formula; symmetry; case; theory; remark; result
B4C; Cm; N on C's site, site 2a at 0.57 0 0.92; DD-RSH-CAM; -; "(+1/-1) level relative to the valence band maximum 2.82 eV; (+1/-1) level's depth below the conduction band minimum 1.21 eV"
layered perovskite La₂Ti₂O₇ (001) surface; P2₁; O termination above O, La, O, O and La, from the bulk band edges; HSE06; -; electron affinity 3.05 eV
Ag₂InBSe₄ (101) surface; I-4; Se termination above B, Se and In, from the bulk band edges; r2SCAN; -; ionization energy 5.73 eV
PbSe0.257Po0.743; Fm-3m; random alloy; r2SCAN+rVV10; -; mean atomic volume 34.6 Å³/atom
SrGa₂Sb₂ (10-11) surface; R-3m; Ga termination above Sb; r2SCAN+rVV10; -; work function 3.61 eV
tetragonal CsPb₂Cl₅ (102) surface; -; Pb termination above 2 Cl, from the bulk band edges; r2SCAN+rVV10; -; ionization energy 6.61 eV
Tl₆SCl₄ (101) surface; P4/mnc; Cl termination above Tl; r2SCAN+rVV10; -; calculated energy gap at the surface 1.77 eV
Y₄Al₂O₉; P2₁/c; -; r2SCAN; -; "nearest-neighbour bond length d(Al–O) 1.73 angstrom; nearest-neighbour bond length d(Y–O) 2.21 angstrom"
GeNb3S6; P63/mcm; (0001) surface, ending in half a plane of Ge over 3 S; r2SCAN; -; mean of the two principal surface stresses (tension positive) -0.1 N/m
Al3O3N; Pnma; (110) surface, ending in half a plane of Al over Al2O3N and Al; r2SCAN; -; surface energy 1.61 J m-2
Sr2Al6O11; Pnnm; Cl on O's site, site 4g at 0.06 0.3 0; DD-RSH-CAM; further charges may be stable; "(+1/-1) level relative to the valence band maximum 6.43 eV; (+1/-1) level's depth below the conduction band minimum 1.70 eV"
SrCd2Sb2; P-3m1; (10-11) surface, ending in Cd over Sb; r2SCAN+rVV10; -; mean of the two principal surface stresses (tension positive) 0.2 N/m
Pb(OH)I; Pnma; N incorporated on the O sublattice; r2SCAN with HSE06 band edges; -; "zero-phonon line for electron capture in charge state 0 2.79 eV; reorganization energy for electron capture by the q = 0 defect 0.60 eV; ⟨ħω⟩ (e⁻ capture, initial q = 0) 30 meV; lower bound on the electron–phonon coupling strength (Huang–Rhys S) for electron capture at defect charge 0 20.0; classical ΔEb for nonradiative electron capture at charge 0 2.00 eV; vertical emission energy for radiative electron capture by the 0 state 2.19 eV"
Cu2CdSnTe3S; Cm; Mg on Cu's site, in the growth that favours it most; r2SCAN+rVV10 with HSE06 band edges; -; "formation energy (charge +1, Fermi level at VBM) 0.68 eV; formation energy (charge 0, Fermi level at VBM) 1.39 eV"
ordered Cd₀.₅Zn₀.₅Se; I-42d; vacancy on the Cd sublattice, optimal growth conditions for forming the defect; r2SCAN+rVV10 with HSE06 band edges; further charges may be stable; "formation energy (charge +2, Fermi level at VBM) 1.58 eV; formation energy (charge +1, Fermi level at VBM) 2.60 eV; formation energy (charge 0, Fermi level at VBM) 2.28 eV; formation energy (charge -1, Fermi level at VBM) 2.48 eV; formation energy (charge -2, Fermi level at VBM) 3.40 eV"
LuMoO₄Br (001) surface; P-1; O termination above Br and Mo; r2SCAN; -; "E − E_VBM of occupied surface states 0.39 eV; mean of the two principal surface stresses (tension positive) 0.3 N/m"
BaSrRhIn; R3m; -; r2SCAN+rVV10; -; "energy of exfoliation 33.2 meV/Å²; exfoliation energy per atom 152 meV per atom; exfoliation energy for a more favorable stacking order 33.5 meV/Å²; Fermi-level DOS of the isolated layer 0.85 per eV per atom; vacuum level shift ΔE_vac across the layer 0.02 eV"
4H-SiC; P63mc; Ti on Si's site next to a vacancy of Si; HSE06; "Ti_Si–v_Si(0) can rearrange into a lower defect; Ti_Si–v_Si can rearrange into a lower defect; another spin is within 0.1 eV"; net magnetic moment of the defect with charge 0 0 Bohr magnetons
Zr₂Pt₂GaBi; I-42d; vacancy on the Zr sublattice; r2SCAN with HSE06 band edges; -; "(-2/-3) level relative to the valence band maximum 0.48 eV; (-2/-3) level's depth below the conduction band minimum 0.77 eV; (-3/-4) level relative to the valence band maximum 0.86 eV; (-3/-4) level's depth below the conduction band minimum 0.39 eV"
HfS₁.₄₈₁Se₀.₅₁₉; P-3m1; disordered solid solution; HSE06; -; "calculated band gap including spin-orbit coupling 1.60 eV; lowest direct bandgap Eg^dir at the computed k-points 2.61 eV; calculated band-gap bowing 0.28 eV"
Sr₄Bi₂O₉; P2₁/c; Li incorporated on the Sr sublattice, 4e (0.16, 0.0, 0.67); r2SCAN with HSE06 band edges; -; "unpaired electron count at charge +2 1; unpaired electron count at charge +1 0.00; unpaired electron count at charge -1 0.00"
Ba2LaTaO6; C2/m; O vacancy, site 8j at 0.04 0.27 0.31, in the growth that favours it most; r2SCAN with HSE06 band edges; further charges may be stable; "formation energy (charge +2, Fermi level at VBM) -6.70 eV; formation energy (charge +1, Fermi level at VBM) -3.01 eV; formation energy (charge 0, Fermi level at VBM) 1.42 eV"
ZnPtF₆; R-3; vacancy on the Zn sublattice, optimal growth conditions for forming the defect; r2SCAN with HSE06 band edges; further charges may be stable; "formation energy (charge 0, Fermi level at VBM) 1.46 eV; formation energy (charge -1, Fermi level at VBM) 3.05 eV; formation energy (charge -2, Fermi level at VBM) 5.37 eV"
YSiSe₃; P2₁/c; vacancy on the Si sublattice; r2SCAN with HSE06 band edges; further charges may be stable; "(+1/0) level relative to the valence band maximum 0.36 eV; (+1/0) level's depth below the conduction band minimum 2.36 eV; (0/-2) level relative to the valence band maximum 1.09 eV; (0/-2) level's depth below the conduction band minimum 1.63 eV; (-2/-3) level relative to the valence band maximum 2.35 eV; (-2/-3) level's depth below the conduction band minimum 0.37 eV"